Computed values

Q: What does AM05 give for Ga1 In1 Mg1 O6 Zn2 (#6) (+0.5% (001) biaxial strain)?
A: The computed lowest direct bandgap is 1.100 eV.

Q: What does r2SCAN0 give for B-Ta2O5?
A: The computed band gap is 5.74 eV.
When Ta2O5 (phase not stated) is measured, the band gap is 3.85 eV (crystalline).